Relaxed structures from a DFT study of an ordered monolayer of the phosphonic acid C18H39O3P (R-PO(OH)2 → RPO3H* + ½ H2, R = octadecyl) on bare Al(111)

They can include metastable forms, forms that only their symmetry keeps from distorting, and reference structures, such as a clean host or a free molecule. Many lattices were held, and may come from another functional. Learned potentials proposed many of the starting structures, and made any amorphous part.

A slab (28 Al, 36 C, 76 H, 6 O and 2 P atoms), relaxed in rev-vdW-DF2 with the first 14 atoms held:
148
Lattice="-9.8709 -2.4424 0 0 -4.8848 0 0 0 54" pbc="T T F"
Al -7.051 -5.699 1
Al -4.23 -5.699 1
Al -8.461 -3.257 1
Al -5.641 -3.257 1
Al -2.82 -3.257 1
Al 0 -3.257 1
Al -1.41 -0.814 1
Al -8.461 -6.513 3.303
Al -7.051 -4.071 3.303
Al -4.23 -4.071 3.303
Al -1.41 -4.071 3.303
Al -5.641 -1.628 3.303
Al -2.82 -1.628 3.303
Al 0 -1.628 3.303
Al -8.466 -4.855 5.595
Al -5.616 -4.875 5.622
Al -2.861 -4.87 5.611
Al -9.846 -2.458 5.601
Al -7.046 -2.472 5.61
Al -1.457 -2.468 5.586
Al -4.244 -2.431 5.757
Al -1.425 -0.849 7.839
Al -7.096 -5.701 7.868
Al -0.005 -3.257 7.862
Al -5.718 -3.319 8.141
Al -4.24 -5.694 8.176
Al -8.519 -3.255 8.197
Al -2.728 -3.33 8.231
O -4.287 -5.939 10.077
O -5.496 -3.277 10.133
O -2.925 -3.217 10.123
O -8.689 -3.046 10.104
P -4.204 -2.501 10.608
H -6.351 -4.244 10.913
O -7.165 -4.627 11.471
P -8.312 -3.53 11.477
H -0.088 -2.726 11.716
H -7.543 -6.375 11.881
H -0.662 -1.139 12.227
C -9.688 -4.288 12.333
C -4.245 -2.442 12.402
O -7.826 -2.31 12.377
H -4.885 -4.516 12.468
H -5.132 -1.83 12.64
H -3.367 -1.862 12.735
C -4.352 -3.8 13.11
H -3.345 -4.227 13.264
H -0.863 -3.963 13.624
C -9.453 -4.684 13.799
H -8.509 -5.249 13.894
H -6.045 -3.124 14.25
C -0.736 -3.104 14.313
H -1.681 -2.529 14.252
H -6.026 -5.615 14.4
H -9.343 -3.775 14.419
C -5.1 -3.669 14.438
C -5.436 -4.997 15.104
H -4.52 -3.034 15.135
H -4.51 -5.568 15.31
H -1.81 -0.484 15.437
C -0.558 -3.632 15.737
H -9.477 -6.637 15.805
H -2.667 -3.964 16.075
C -1.721 -4.533 16.159
H -7.14 -4.222 16.178
H -7.23 -1.849 16.325
C -6.233 -4.82 16.394
H -0.465 -2.785 16.444
C -6.644 -6.134 17.048
H -5.646 -4.217 17.115
H -2.882 -1.93 17.217
H -5.743 -1.85 17.273
C -1.606 -5.103 17.573
H -0.669 -0.801 17.664
H -3.729 -5.4 17.854
C -2.795 -1.103 17.951
H -8.359 -5.333 18.093
C -7.458 -5.934 18.324
H -1.518 -4.272 18.3
H -8.452 -2.965 18.272
H -6.872 -5.325 19.041
H -4.007 -3.381 18.991
C -7.881 -2.351 18.994
H -6.984 -2.946 19.247
C -2.712 -1.687 19.361
H -1.786 -2.286 19.458
H -4.842 -1.958 19.625
C -3.915 -2.556 19.726
H -9.623 -6.428 19.986
H -2.617 -0.862 20.095
C -8.72 -7.013 20.25
H -9.684 -4.063 20.232
H -5.111 -4.85 20.756
C -9.14 -3.417 20.947
H -8.154 -6.382 20.962
C -3.844 -3.139 21.137
H -8.239 -3.99 21.237
H -2.914 -3.731 21.244
H -5.975 -3.434 21.365
C -5.043 -4.02 21.486
H -1.055 -5.073 21.879
H -3.764 -2.315 21.873
H -1.057 -2.688 22.239
C -0.136 -0.731 22.18
H -6.21 -6.336 22.503
C -4.99 -4.594 22.901
H -9.473 -2.495 22.872
C -0.523 -2.005 22.924
H -4.047 -5.16 23.03
H -7.117 -4.939 23.096
C -6.173 -5.503 23.233
H -9.475 -4.984 23.23
H -4.945 -3.764 23.635
H -2.307 -1.209 23.851
C -1.382 -1.735 24.158
H -2.363 -3.658 24.299
H -7.363 -2.925 24.259
C -6.13 -6.072 24.65
H -8.259 -6.402 24.841
H -5.19 -1.758 24.787
H -0.847 -1.033 24.823
C -1.757 -2.99 24.941
C -7.319 -2.087 24.983
H -0.839 -3.559 25.187
H -6.086 -5.239 25.379
H -8.543 -4.357 26.033
H -3.38 -2.026 25.997
C -2.522 -2.684 26.229
H -3.699 -4.494 26.281
C -7.28 -2.643 26.406
H -6.35 -3.228 26.546
H -9.411 -2.928 26.604
C -8.486 -3.517 26.751
H -1.872 -2.097 26.908
C -3.03 -3.926 26.957
H -7.22 -1.804 27.126
H -2.18 -4.6 27.178
H -4.59 -2.89 28.032
C -8.451 -4.056 28.181
H -5.045 -5.375 28.269
C -3.776 -3.604 28.253
H -9.313 -4.71 28.39
H -7.534 -4.64 28.363
C -4.35 -4.841 28.938
H -8.467 -3.233 28.914
H -3.093 -3.077 28.944
H -3.552 -5.549 29.213
H -4.899 -4.582 29.857

A slab (16 Al, 18 C, 38 H, 3 O and 1 P atoms), relaxed in rev-vdW-DF2 with the first 8 atoms held:
76
Lattice="-5.6405 0 0 0 -4.8848 0 0 0 54" pbc="T T F"
Al -2.82 -3.257 1
Al 0 -3.257 1
Al -4.23 -0.814 1
Al -1.41 -0.814 1
Al -4.23 -4.071 3.303
Al -1.41 -4.071 3.303
Al -2.82 -1.628 3.303
Al 0 -1.628 3.303
Al -4.214 -2.466 5.642
Al -0.014 -0.016 5.634
Al -2.777 -4.846 5.706
Al -1.446 -2.406 5.667
Al -0.044 -3.286 7.884
Al -4.213 -0.868 7.872
Al -1.36 -0.858 8.245
Al -2.879 -3.279 8.274
O -1.341 -0.636 10.148
O -2.94 -3.493 10.246
P -2.417 -4.773 10.944
H -3.471 -1.813 10.899
O -3.631 -0.887 11.236
H -0.819 -2.485 11.929
H -5.377 -3.85 12.218
C -1.824 -4.311 12.573
C -0.637 -3.34 12.607
H -2.699 -3.869 13.087
H -1.589 -0.361 13.112
H -5.001 -1.021 13.506
H -3.939 -2.363 13.893
C -0.408 -2.844 14.038
C -4.882 -1.871 14.203
H -1.336 -2.353 14.395
H -0.261 -3.712 14.71
H -3.67 -4.431 15.134
H -2.624 -0.908 15.544
C -4.74 -1.359 15.637
C -3.566 -0.4 15.831
H -0.038 -0.851 15.935
H -4.634 -2.217 16.329
H -2.339 -2.961 16.736
H -1.316 -4.33 17.176
C -3.437 -4.754 17.259
C -2.254 -3.805 17.448
H -4.374 -4.231 17.538
H -3.347 -0.718 17.963
H -1.019 -1.477 18.343
H -0.007 -2.849 18.8
C -2.131 -3.26 18.87
H -3.066 -2.729 19.138
C -0.943 -2.317 19.061
H -2.053 -4.103 19.584
H -5.363 -4.86 19.962
H -4.347 -1.346 20.417
C -0.83 -1.764 20.482
H -1.768 -1.235 20.743
C -5.286 -0.817 20.678
H -0.753 -2.604 21.199
H -4.067 -3.365 21.593
H -3.055 -4.738 22.049
C -5.179 -0.27 22.1
C -3.994 -4.21 22.306
H -0.477 -4.626 22.358
H -5.106 -1.113 22.814
H -2.784 -1.875 23.234
C -3.894 -3.667 23.732
H -1.771 -3.247 23.687
C -2.712 -2.721 23.944
H -4.835 -3.141 23.987
H -3.822 -4.513 24.442
H -1.442 -0.405 24.862
C -2.61 -2.179 25.371
H -0.465 -1.787 25.399
H -3.545 -1.643 25.623
C -1.412 -1.25 25.57
H -2.546 -3.026 26.079
H -1.381 -0.834 26.589

A slab (16 Al, 18 C, 38 H, 3 O and 1 P atoms), relaxed in rev-vdW-DF2 with the first 8 atoms held:
76
Lattice="2.8203 4.8848 0 -2.8203 4.8848 0 0 0 54" pbc="T T F"
Al 0 1.628 1
Al -1.41 4.071 1
Al 1.41 4.071 1
Al 0 6.513 1
Al 0 3.257 3.303
Al -1.41 5.699 3.303
Al 1.41 5.699 3.303
Al 0 8.141 3.303
Al -1.408 2.456 5.645
Al 1.404 2.456 5.641
Al 0 4.866 5.684
Al -0.004 9.736 5.723
Al -0.002 1.705 7.917
Al -0.008 6.581 7.923
Al -1.392 4.114 8.346
Al 1.377 4.123 8.392
O -1.538 4.13 10.23
O 1.542 4.172 10.284
H 0.101 1.756 10.803
P 0.025 9.347 11.048
O 0.07 1.104 11.548
H -0.202 7.377 12.259
H -0.613 3.37 12.58
C 0.05 8.409 12.573
H 2.04 3.875 13.212
C -1.424 3.537 13.309
H -1.249 4.532 13.757
H 1.121 6.378 13.934
H 0.722 1.981 14.18
C -1.371 2.451 14.385
C 0.018 2.25 14.99
H 0.72 7.565 15.186
H 0.384 3.205 15.418
H 2.463 5.108 15.64
H -0.7 5.48 15.84
C 0.043 1.165 16.067
C -1.39 5.787 16.651
H -0.652 1.443 16.884
H -0.978 6.732 17.056
H -1.813 3.782 17.35
H 0.676 4.104 17.513
C -1.386 4.724 17.75
C 0.003 4.444 18.324
H -2.064 5.039 18.566
H 0.44 5.39 18.7
H -0.451 2.466 19.079
H -0.77 7.637 19.185
C 0.003 3.408 19.448
C 1.396 3.111 20.004
H -0.654 3.757 20.269
H 1.855 4.054 20.364
H -1.898 6.033 20.784
H 0.61 6.28 20.857
C -1.425 6.971 21.138
C -0.029 6.657 21.68
H 0.755 2.452 21.964
H 0.448 7.595 22.026
H -0.519 4.705 22.479
H 1.99 4.925 22.549
C -0.036 5.642 22.823
C 1.356 5.319 23.367
H -0.672 6.022 23.646
H 1.845 6.257 23.7
H 0.84 3.386 24.19
H 0.537 8.471 24.247
C 1.338 4.319 24.523
C -0.094 8.867 25.067
H 0.71 4.718 25.343
H -2.417 4.912 25.407
H -0.62 6.933 25.877
H -0.906 2.222 25.952
C -0.119 7.859 26.218
C 1.275 7.524 26.748
H -0.745 8.259 27.037
H -1.041 3.541 27.134
H 1.234 6.788 27.566

A slab (16 Al, 18 C, 38 H, 3 O and 1 P atoms), relaxed in rev-vdW-DF2 with the first 8 atoms held:
76
Lattice="-5.6405 0 0 0 -4.8848 0 0 0 54" pbc="T T F"
Al -2.82 -3.257 1
Al 0 -3.257 1
Al -4.23 -0.814 1
Al -1.41 -0.814 1
Al -4.23 -4.071 3.303
Al -1.41 -4.071 3.303
Al -2.82 -1.628 3.303
Al 0 -1.628 3.303
Al -1.425 -2.455 5.64
Al -5.625 -0.015 5.636
Al -2.857 -4.843 5.699
Al -4.193 -2.402 5.665
Al -5.61 -3.269 7.867
Al -1.442 -0.847 7.888
Al -2.783 -3.256 8.195
Al -4.302 -0.831 8.312
O -2.708 -3.497 10.073
O -4.321 -0.627 10.285
P -3.677 -4.279 10.967
H -4.712 -2.355 11.048
O -4.799 -3.254 11.472
H -2.085 -0.718 12.054
C -2.796 -4.842 12.428
H -1.503 -3.116 12.387
C -2.05 -3.708 13.141
H -3.508 -0.476 13.097
H -2.778 -3.031 13.624
H -0.359 -0.049 13.682
H -5.365 -2.53 13.994
C -1.047 -4.219 14.175
C -0.234 -3.088 14.804
H -1.572 -4.792 14.965
H -4.161 -4.301 15.34
H -0.918 -2.367 15.291
H -3.493 -1.884 15.59
C -4.837 -3.565 15.819
C -4.01 -2.424 16.41
H -5.345 -4.113 16.637
H -4.688 -1.683 16.875
H -2.298 -3.623 16.979
H -1.638 -1.196 17.201
C -2.977 -2.88 17.44
C -2.155 -1.731 18.023
H -3.494 -3.415 18.262
H -2.836 -0.989 18.482
H -0.447 -2.928 18.601
H -5.42 -0.504 18.81
C -1.125 -2.181 19.057
C -0.3 -1.031 19.635
H -1.643 -2.71 19.882
H -0.979 -0.283 20.088
H -4.239 -2.233 20.22
H -3.557 -4.696 20.426
C -4.914 -1.481 20.673
C -4.083 -0.335 21.249
H -5.436 -2.004 21.499
H -4.757 -4.468 21.702
H -2.389 -1.548 21.836
H -1.674 -4.032 22.067
C -3.062 -0.795 22.29
C -2.225 -4.544 22.881
H -3.593 -1.321 23.108
H -2.896 -3.781 23.318
H -0.582 -0.918 23.501
H -5.452 -3.404 23.716
C -1.234 -0.138 23.94
C -0.362 -3.915 24.532
H -1.79 -0.637 24.759
H -1.006 -3.142 24.994
H -4.367 -0.321 25.096
H -3.549 -2.815 25.382
C -5.003 -4.433 25.566
C -4.122 -3.338 26.166
H -5.556 -0.063 26.374
H -4.728 -2.581 26.69
H -3.4 -3.751 26.888
